Q: What does harmonic transition-state theory on optB88-vdW//rev-vdW-DF2 give for the CH₂CH* → CH₂C* + H* step on the Si-terminated PtSi(011) slab (axes b < a < c) (remark: the same calculation in rev-vdW-DF2 missed its lab check on barriers; the surface itself rearranges)?
A: The log10 of the backward rate constant in s⁻¹ (300 °C, per site at unit coverages) is 3.0.

Task: estimate the DD-RSH-CAM result for interstitial Co in ZrO2 in P42/nmc (remark: a lower state may be missing; this method missed its lab check on levels).
Answer: zero phonon line (electron capture at charge +3) 4.40 eV, relaxation energy (electron capture at charge +3) 1.42 eV, mean phonon energy (electron capture at charge +3) 67 meV, classical barrier to nonradiative capture (electron capture at charge +3) 1.57 eV, emission peak if radiative (electron capture at charge +3) 2.98 eV and emission width at 300 K (electron capture at charge +3) 0.78 eV

Task: estimate the r2SCAN+rVV10//rev-vdW-DF2 result for SiH3SiH2SiH2 adsorbed on Ni/Si-terminated NiSi(111) precovered with 2.6 Si per nm² (1.16 nm² cell) (remark: the same calculation in rev-vdW-DF2 missed its lab check on clean surfaces).
Answer: formation energy (against SiH4(g) and H2(g)) -0.83 eV and change in adsorption energy from the clean surface (positive if weaker) 0.34 eV

Q: What does rev-vdW-DF2//r2SCAN+rVV10 give for InMe3 adsorbed on bare wurtzite ZnO(10-10) (coverage 0.75 per nm², reacted: split into InC2H6 (on O) and CH3 (on Zn), 1 In-C bond opened) (remark: not checked against measurements; other products may be lower)?
A: The reactive adsorption energy from the gas (negative if exothermic) is -1.73 eV.

Task: estimate the rev-vdW-DF2 result for MoO(HCl)(NH)Cl3 adsorbed on Mo/N-terminated β-Mo2N(001) (remark: some starts fell apart, so it may be short-lived).
Answer: Mo-N bond length within the adsorbate 2.02 Å, N-H bond length within the adsorbate 1.04 Å and Mo-O bond length within the adsorbate 1.92 Å

Q: What does HISS give for a-In-Ga-Zn-O (In:Ga:Zn = 3:2:1) containing an H_i defect (remark: a learned potential made the glass; not checked against measurements; only 14 of 32 sites gave a value; in r2SCAN it would probably ionise first at some sites; a larger cell would probably lower r2SCAN's barrier at some sites)?
A: The standard deviation over sites of the lowest single-hop barrier (charge -1, from H on metal to a hydroxyl) is 0.37 eV.

Q: What does PBE0-D3(BJ)//ωB97X-D3(BJ) give for electron-impact cracking of HfF₄(CO) gas to HfF₄⁺ + CO + 2e⁻ (remark: not checked against measurements)?
A: The thermochemical threshold energy at 0 K is 14.17 eV.

Q: What does ωB97M-V//ωB97X-D3(BJ) give for gaseous Zr(SH)4 (name: tetrakis(sulfanyl)zirconium) (remark: not checked against measurements)?
A: The vertical ionization energy is 9.92 eV, the adiabatic ionization energy is 9.12 eV, the vertical electron affinity is 1.13 eV, the adiabatic electron affinity is 1.71 eV and the anion vertical detachment energy is 2.01 eV.